r²SCAN predicts that a neutral vacant Ti site in TiMo2Si2C5 (R3m) (40-atom cell) has a near-Fermi-level density of states (DOS, window half-width ≈ 0.4 eV) of 0.346 states/eV per atom.

rMS-RPBEl gives SrIrSi3 (Fmm2) a near-Fermi-level density of states (DOS, window half-width ≈ 0.4 eV) of 0.370 states/eV per atom.

GGA-PBEsol predicts that a neutral vacant Na site in NaInP (C2/m) (36-atom cell) has a computed largest spacing between adjacent energy levels near the Fermi level of 0.497 eV and a computed energy gap between occupied and unoccupied states of 0.000 eV.

r²SCAN predicts that a substitutional Sb impurity at the Bi site in Pd3Bi2MnO8 (P-1) (1 in 4) has a near-Fermi-level density of states (DOS, window half-width ≈ 0.4 eV) of 0.156 states/eV per atom, an electron spin polarization in an energy window around EF of 20.30 %, a net magnetic moment of the simulation cell (spin only) of 6.028 μ_B and a maximum spin magnetic moment on a single atom of 2.807 μ_B.

MACE-MPA-0 (machine-learned potential) gives Co4Pt3Pd2Ni (P4/mmm) an atomic volume of 13.5 Å3/atom.

GGA-PBEsol gives Na substituting for Cd in chalcopyrite CdSnP2 (I-42d) (1 in 10) a ΔE_sub of 0.90 eV.

r²SCAN predicts that a substitutional Cr impurity at the Ge site in dinickel germanide (P6_3/mmc) (16.7% Cr) has a length of lattice vector a of 3.999 Å, a c-axis lattice parameter of 4.996 Å, an average of the 11 shortest interatomic distances from the doping site of 2.533 Å and a change in average atomic volume of 0.247 %.

HSE predicts that a neutral vacant Cd site (next to 4 Se) in Cd2HgSeTe2 (P3m1) (36-atom cell) (remark: doubtful: a hybrid seldom loses a moment, so this one has probably kept a false state from its start) has a computed largest spacing between adjacent energy levels near the Fermi level of 0.809 eV, a computed energy gap between occupied and unoccupied states of 0.000 eV, a net magnetic moment of the simulation cell (spin only) of 0.005 μ_B and a maximum spin magnetic moment on a single atom of 0.071 μ_B.

GGA-PBEsol predicts that BaZn2Al5 (Immm) (remark: without LO-TO splitting) has a maximum zone-center phonon frequency (no LO-TO splitting) of 357 1/cm.

PET-OMat-S (machine-learned potential) gives a neutral Cu-on-Pd antisite defect (12-fold site) in Pd5CuAs (P4/mmm) (28-atom cell, from the pure elements) a formation energy of 0.08 eV.

PET-OMat-S (machine-learned potential) predicts that a substitutional Zn impurity at the Cd site in MgCdHg2Se4 (I-42m) (1 in 4) has a ΔE_sub of -0.09 eV.

SOGGA gives a (100)-oriented film of BaIn3Bi (about 7 Å thick) a WF of 3.54 eV.